* clean Co(0001) surface, surface Co atom (bonded to H and 9 Co, and to P of the adsorbate; 0.1 Å above the adsorbate-free surface's top heavy atom) beside intact adsorbed PH3, coverage 1.19 per nm²: RPBE ΔSCF on r2SCAN+rVV10 geometries (remark: its lab check passed, but had no case like this; its calibration, in a metal, may not carry over; at best metastable, as a reacted form is lower; about the mean of a spin-split line) core-level Co 2p3/2 binding energy (from the Fermi level, calibrated to one measured line) 778.33 eV
* amorphous In-Ga-Zn-O (In:Ga:Zn = 2:1:1), In atom (with a share of the trapped electrons; neighbours O at 2.19, 2.20 and 2.26 Å; nearest metal Zn at 2.61 Å; 2.71 Å from the defect) at interstitial H (charge -1; as a hydroxyl; nearest metals Ga at 2.4 Å, In at 2.5 Å, Ga at 2.7 Å, Zn at 2.7 Å and In at 2.7 Å): LAK ΔSCF on r2SCAN geometries (remark: not checked against measurements; a learned potential made the glass; metals trap two of the electrons, and in HSE06 such forms are almost never as stable as charge +1; includes a lasting rearrangement of the glass; without the cell's charged background, about 0.2 eV higher per unit of positive charge) core-level In 3d binding-energy shift (relative to its element's mean in the defect-free film) -0.16 eV